With BEEF-vdW on rev-vdW-DF2 geometries, we obtain for an ordered monolayer of the thiol C6H5F9S (R-SH → RS* + ½ H2, R = 1H,1H,2H,2H-perfluorohexyl) on clean Rh(111) single-crystal surface (2.68 molecules/nm², 1 per cell) (remark: this kind of calculation missed its lab check; such changes were mostly too negative) a ΔΦ of -0.14 eV.
Calculations on a Pca2_1 Hf₀.₅Zr₀.₅O₂(111) ferroelectric capacitor with Rh(111) electrodes under short-circuit boundary conditions (6 cation planes thick, ordered alloy, fcc Rh strained to fit the film, abrupt single-domain model, polarization counted from cubic fluorite, with 1/2 O removed and 1/2 N added for each outermost cation at its top interface, polarized away from the top interface, at the interface that the polarization points away from) with r2SCAN+rVV10 (remark: not checked against measurements) yield a Δz_max of the film's O beyond its outermost cations of 0.67 Å.
Calculations on the elementary step SiHCl₃* → SiCl₃* + H* on CoSi(100) (Co/Si termination, PF₃ precoverage 4.3 nm⁻²) (1.17 nm² surface supercell) with r2SCAN+rVV10//rev-vdW-DF2 (remark: the same calculation in rev-vdW-DF2 missed its lab check on clean surfaces' barriers; the slab's lower magnetic state isn't used; it binds differently on the clean surface; the clean surface's value is doubtful; the top lies below the separated reactants or products) yield a transition-state energy relative to that on the clean surface, both referenced to the gas phase of 0.50 eV.
Calculations on an O vacancy holding one H in amorphous In-Sn oxide (In:Sn = 9:1) (mean over sites) with HSE06 (relaxed in HSE06) + transition-state theory with r2SCAN prefactors (remark: a learned potential made the glass; not checked against measurements; in r2SCAN it would probably ionise first at most sites) yield a log10 rate constant (s⁻¹) at 100 °C for M–H → M′–H transfer over the lowest barrier, q = +1 of -5.9, a log10 rate constant (s⁻¹) at 250 °C for M–H → M′–H transfer over the lowest barrier, q = +1 of -0.5 and a log10 rate constant (s⁻¹) at 400 °C for M–H → M′–H transfer over the lowest barrier, q = +1 of 2.5.
With DD-PBE0 on HSE06 geometries, we obtain for a complex of an As-on-Ga antisite defect and a vacant Ga site in GaAs (charge 0, spin 1/2, about C1 symmetry, nucleus: As with 4 Ga at 2.45 to 2.47 Å, 4.05 Å from the atom with the most spin) (remark: probably depends on the cell's size; rough, as it's sensitive to the k-mesh) an arsenic-75 quadrupolar coupling constant C_Q of 8.01 MHz.
Calculations on the breaking of the Al-N bond in a cluster model of AlN, AlCl₂(H₂O)-NHAl(OH)₂(H₂O), on reaction with HF in the aqueous phase (3 additional explicit waters, etchant concentration 1 mol/L, via initial coordination of the entering group to the metal) with LC-ωPBE-D3(BJ)/SMD//B3LYP-D4 (remark: this method missed its lab check; includes the metal's uptake of water; the metal may hold too few waters; forms with a further bridge, which can be much lower, were left out) yield a ΔG_RC relative to isolated reactants (T = 25 °C) of -19.6 kJ mol⁻¹, a relative Gibbs energy of TS1 (Al-F bond forming and H transfer, 25 °C, separated reactants taken as zero) of 15.6 kJ mol⁻¹, a Gibbs free energy change from the separated reactants to the bond-intact intermediate bearing a new non-water ligand on the metal center at 25 °C of -41.5 kJ mol⁻¹, a Gibbs free energy change ΔG on going from the separated reactants to the second TS (Al–N scission) at 25 °C of 22.3 kJ mol⁻¹ and a Gibbs free energy of the product complex relative to the separated reactants at 25 °C of -92.4 kJ mol⁻¹.
Calculations on a complex of a N atom occupying an O lattice site and a Ta atom occupying a Zr lattice site in m-ZrO₂ (charge -1, spin 1/2, on the O site with 4 Zr at a mean 2.21 Å, about C1 symmetry, nucleus: Zr with 7 O at 2.05 to 2.29 Å, 3.48 Å from the atom with the most spin) with HSE06 (remark: not checked against measurements) yield a quadrupolar coupling constant of ⁹¹Zr of -21.1 MHz and an EFG asymmetry parameter η of 0.22.
Calculations on an O atom (bonded to 1 In, 1 Ga and 2 Zn; 2.30 Å from the defect) at interstitial H (charge -1; as a hydroxyl; nearest metals Zn at 2.4 Å, Zn at 2.4 Å, Zn at 2.4 Å, Ga at 2.6 Å and In at 2.7 Å) in a-In–Ga–Zn–O with cation ratio In:Ga:Zn = 5:1:6 with r2SCAN (remark: not checked against measurements; a learned potential made the glass; it may ionize in a larger cell; metals trap two of the electrons, and in HSE06 such forms are almost never as stable as charge +1; includes a lasting rearrangement of the glass; without the cell's charged background, about 0.2 eV higher per unit of positive charge; with the core hole its sign may differ) yield an O 1s XPS binding energy shift (initial-state approximation) referenced to the mean of all O sites in the defect-free film of -0.65 eV and an O 1s binding energy shift without final-state effects, relative to the same atom in the absence of the defect of -0.52 eV.
With r2SCAN on HSE06 geometries, we obtain for a complex of a B atom occupying a C lattice site and a Cl atom occupying a C lattice site in 4H-SiC (4H polytype, charge +1, spin 1/2, on the hexagonal site of C and the quasi-cubic site of C, about Cs symmetry, nucleus: C with 4 Si at 1.83 to 1.91 Å, 1.83 Å from the atom with the most spin, mean of 2 alike) (remark: in a test radical the isotropic part was over 25% off the all-electron value) a ¹³C isotropic hyperfine parameter a_iso of 34.4 MHz and an anisotropic ¹³C HFC A_aniso (A∥ = A_iso + 2A_aniso) of 2.19 MHz.
With r2SCAN+rVV10, we obtain for the etch step (*CH2)SiF3 + HF(g) + NH3(g) → *CH3 + NH3(g) + SiF4(g) (HF breaking the last Si-C back bond, with NH3 as the proton's relay) on α-cristobalite SiO₂(101) surface with 4.9 single silanols/nm² (1.63 nm² supercell) (remark: this method missed its lab check on barriers; a barrierless path may exist; a higher saddle may lie on the way; a proton is already shared or passed in the adsorbed state; the saddle covers only a later part of the step) a reaction barrier measured from the adsorbed initial state of 1.47 eV.
Calculations on the breaking of the Ga-N bond in a cluster model of GaN, GaCl₂(H₂O)-NH₂, on reaction with HF in the aqueous phase (3 additional explicit waters, etchant concentration 1 mol/L, via initial coordination of the entering group to the metal) with ωB97M-V/C-PCM//B3LYP-D4 (remark: this method missed its lab check; the change with temperature is unreliable; the metal has fewer neighbors than in many solids, so may react far more easily than its film; the metal may hold too few waters; ωB97M-V's barriers on metals are below measured ones) yield a log10 of the per-bond transition state theory rate in s⁻¹ at 80 °C in 1 M etchant of 5.9.
With r2SCAN+rVV10, we obtain for a free-standing (211) slab of antipolar orthorhombic (Pbca) HfO₂ with 5 cation layers (both surfaces with 4 × (2 F in place of one O) per 89 Å² cell each, indexed to a 10.0 Å × 5.2 Å × 5.0 Å cell) (remark: not checked against measurements) a specific surface energy (mean of both faces, relative to the crystal and free HF and H2O at 0 K) of 0.0 J/m^2, an energy measured from bulk monoclinic (P21/c) and reservoirs of free HF and H₂O at 0 K of 24.1 meV per cation, an E_rel of the parent crystal (reference: bulk monoclinic P21/c) of 24.0 meV per cation, a reaction energy ΔE_r of the pristine film with HF, releasing H₂O, per O replaced by 2 F (negative if favourable) of -2.287 eV, an absolute vacuum-level difference between the two surfaces of 0.00 eV and an ionisation potential shift relative to the clean slab (measured from the bulk valence band maximum, averaged over the two faces) of 0.77 eV.
Calculations on the ligand transfer F* + TiCl4 → Cl* + TiFCl3, which hands Cl to a top Hf atom (originally bonded to 6 F; already with 1 Cl in place of as many F) on HfF₄ (100) (surface unit cell of 1.52 nm²) with rev-vdW-DF2//r2SCAN+rVV10 (remark: r2SCAN+rVV10 missed its lab check on barriers; a lower path may exist; the barrier may be largely the molecule's release from another site) yield a reaction barrier with respect to the adsorbed reactant of 1.01 eV, an energy of the TS referenced to the separated reactants of 0.48 eV and an energy barrier of the back reaction from the adsorbed products of 0.59 eV.
Calculations on Li on Ga's site next to Sc on Ga's site in wurtzite GaN (P63mc) (charge -2, Cs symmetry, local vibrational mode: the 5th highest of 9, mostly of atoms other than the defect's Li, in a phonon gap) with r2SCAN (remark: its lab check passed, but had no case like this) yield a change in harmonic vibrational wavenumber on substituting ⁶Li for ⁷Li in the defect of 0.2 cm^-1 and an isotopic shift in harmonic frequency on replacing ¹⁴N with ¹⁵N at a site 2.03 Å from the defect's Li of -5.9 cm^-1.
With HISS, we obtain for a Sb atom occupying a N lattice site in AlN (total magnetic moment 3 μB for q = +3 and 2 μB for q = +2) (remark: the spin is unsure; such values missed their lab check) a vertical emission energy for radiative electron capture at charge state +3 of 4.65 eV, a vertical absorption energy for exciting an electron from the defect at charge +2 to the conduction band of 6.12 eV, a vertical transition energy for radiative hole capture, initial charge state +2 of 0.50 eV and an E_abs for hole photoemission to the valence band from q = +3 (vertical) of 1.97 eV.
Calculations on As on Ge's site next to Si on Ge's site in diamond-cubic Ge (Fd-3m) (at the measured lattice, charge +1, C3v symmetry) with RPBE yield a ⟨d(Si–Ge)⟩ (defect Si, 3 neighbors, 64-site cell, 1 k-point) of 2.407 Å.
Calculations on an O atom (bonded to 4 Zn at 1.99 to 2.03 Å) in amorphous In-Zn-O with In:Zn = 1:5 (undefected host, quenched structure no. 3) with LAK on r2SCAN geometries (remark: such values missed their lab check; a learned potential made the glass) yield an electric quadrupole coupling constant C_Q of the O-17 nucleus of 2.31 MHz.
With PBEsol, we obtain for RuO₂ (P4₂/mnm) (rutile-type structure, uniaxial tension along [001], other stresses relaxed) a true stress in tension at 1% strain of 4.33 GPa, a true stress in tension at 2.5% strain of 10.9 GPa, a true stress in tension at 5% strain of 21.9 GPa, a true stress in tension at 7.5% strain of 32.1 GPa, a true stress in tension at 10% strain of 41.0 GPa and a true stress in tension at 12.5% strain of 48.3 GPa.
Calculations on the etch step (*N)3SiF + HF(g) → (*N)2SiF2 + *NH (HF breaking the Si-N back bond, with a neighbouring group of the surface as the proton's relay) on amorphous Si3N4 with 4.3 NH2 and 4.3 NH per nm² (at the Si that starts bonded to F at 1.60, N at 1.73, N at 1.76 and N at 1.78 Å, whose 1.78 Å bond breaks, 1.16 nm² cell) with rev-vdW-DF2//r2SCAN+rVV10 (remark: not checked against measurements; one patch of a glass that a learned potential made; one site of one small amorphous model; the surface is metastable, as it has a lower form) yield an energy change on adsorption of the intact reactant (negative if bound) of -0.81 eV.
Calculations on interstitial H paired with Al substituting for Mo in Mo (Im3̄m) (separated by 3.62 Å, 1 host atom adjacent to both, 4 Mo around H, 108-site supercell) with PBEsol on rescaled r2SCAN geometries (remark: not checked against measurements) yield an E_b (positive if bound) of 0.044 eV.
Calculations on the reaction AlFI2* → AlI2* + F* on Al-terminated NiAl(100) with rev-vdW-DF2 yield an aluminum-fluorine distance in the activated complex (bond being broken) of 2.72 Å, a magnitude of the imaginary frequency at the transition state in the rigid-slab approximation of 61 cm^-1, a q_Bader(ads) at the TS of -1.46 e and a ZPE difference between transition state and initial state of -0.02 eV.
Calculations on an O atom (bonded to 1 In and 3 Zn; 3.30 Å from the defect) at an O vacancy holding two H (charge +2; as one H on metal and a hydroxyl; the missing O was bonded to 2 In and 2 Zn; nearest metals Zn at 1.9 Å, In at 2.2 Å, In at 2.5 Å, Zn at 2.6 Å and Ga at 3.3 Å) in amorphous In-Ga-Zn oxide (In:Ga:Zn = 1:1:2) with HSE06 on r2SCAN geometries (remark: such values missed their lab check; a learned potential made the glass) yield an electric quadrupole coupling constant C_Q of the O-17 nucleus of 3.14 MHz.
With r2SCAN with HSE06 band edges, we obtain for a Pd interstitial in MgAl₂O₄ spinel (remark: a further charge may be stable; a lower state may be missing) a lowest charge state that is stable of -2 e.
With r2SCAN, we obtain for O-site Cl in amorphous In-Ga mixed oxide ([In]:[Ga] = 1:2) (at an O site with original Ga–O bond lengths of 1.88, 1.94, 2.03 and 2.07 Å) (remark: a learned potential made the glass; not checked against measurements; one site in one model; one of its charges may have a lower form; includes a lasting rearrangement of the glass) an E_CBM - E(-1/+1) of -0.87 eV.
Calculations on the aqueous cleavage of the Si-N bond of Si(OSiH3)3-NHSiH3 (a cluster model of silicon oxynitride) by HF2⁻ with NH4⁺ (3 further explicit waters, etchant at 1 mol/L, its parts already together, associative path) with ωB97M-V/SMD//B3LYP-D4 (remark: this method missed its lab check) yield a ΔG_RC relative to isolated reactants (T = 25 °C) of 32.0 kJ mol⁻¹, a relative Gibbs energy of TS1 (Si-F bond forming and H transfer, 25 °C, separated reactants taken as zero) of 50.4 kJ mol⁻¹, a free energy of intermediate 1 (adduct) at 25 °C with respect to the separated reactants of 32.8 kJ mol⁻¹, a TS2 free energy referenced to the free reactants (H-transfer step, T = 25 °C) of 51.8 kJ mol⁻¹, a ΔG(IM2) relative to isolated reactants (adduct, T = 25 °C) of 6.5 kJ mol⁻¹ and a relative Gibbs energy of TS3 (Si-N scission, 25 °C, separated reactants = 0) of 22.4 kJ mol⁻¹.
Calculations on GaN with dual cation substitution by Mg (8.33%) and Si (8.33%) in the layered-hexagonal (h-BN-type) phase, layers held planar (0% biaxial strain relative to the wurtzite phase's (0001) plane, one Ga₄₀Mg₄Si₄N₄₈ SQS cell) with HSE06 on r2SCAN+rVV10 geometries (remark: not checked against measurements) yield a valence-band edge referenced to that of the wurtzite film, with anion-site alignment of 0.26 eV and a bottom of the conduction band relative to that in the wurtzite film after aligning at the anion sites of 0.19 eV.
With r2SCAN+rVV10, we obtain for MoF6 adsorbed on hydroxylated bixbyite In2O3(111), with 3.4 bridging OH per nm² (coverage 0.56 per nm², intact) (remark: at best metastable, as a reacted form is lower in r2SCAN+rVV10; a bond of the surface opens) a shortest F-In bond length between adsorbate and surface of 2.16 Å, a shortest Mo-O bond length between adsorbate and surface of 1.80 Å, a shortest hydrogen bond donated by surface O-H groups, H···F distance of 1.95 Å and a largest Δr(Mo–F) upon adsorption of 0.248 Å.
Calculations on thermal ALD of Ni on Ni(111) from NiCp(NO), then O2, then CH3OH (doses: 10 Pa for 2 s then 100 Pa for 10 s then 100 Pa for 10 s, with 5 s purges) with a mean-field microkinetic model on RPBE//rev-vdW-DF2 (worse than guessing on published processes) (remark: this model missed its lab check; the model has no sink for the precursor's carbon, so any that stays limits growth; saturation is unsure, as dense layers rebuild the surface) yield a lower bound of the atomic layer deposition temperature window, scanned over 50–400 °C of 250 °C.
With rev-vdW-DF2 with HSE06 band edges, we obtain for a Co interstitial in Te-I (Δμ_i = 0 for all elements, relative to the elemental phases) (remark: an unsure finite-size correction; a lower state may be missing; not checked against measurements) a ΔH_f (E_F = E_VBM + E_g/2) of 0.94 eV and a thermodynamically stable charge state at E_F = E_VBM + E_g/2 of 0.00 e.
With optB88-vdW//rev-vdW-DF2, we obtain for the decomposition of surface-bound CCHCO to surface-bound CCHC and oxygen adatom on Ir(100) (remark: the same calculation in rev-vdW-DF2 missed its lab check) an activation barrier relative to the adsorbed reactant of 1.27 eV.
With PBEsol on rescaled r2SCAN geometries, we obtain for an isolated [100] wire in vacuum, 0.74 nm in diameter, of TaN (Fm3̄m) (18-atom Ta₉N₉ repeat unit, axial transport at 300 K) (remark: not checked against measurements) a Sharvin conductance of 5.99 G₀, a specific ballistic conductance G_b/A of 1.08 ×10¹⁵ S/m², a ballistic conductance per unit area relative to bulk of 0.719 and a CRTA conductivity divided by the bulk value at identical τ of 0.564.
Calculations on an Ag monomer on Os(0001) with transition-state theory on PBEsol with r2SCAN+rVV10's prefactor (remark: the same calculation in r2SCAN+rVV10 missed its lab check on barriers) yield a jump rate per path along the easiest diffusion direction at 25 °C of 3.2e+10 s⁻¹.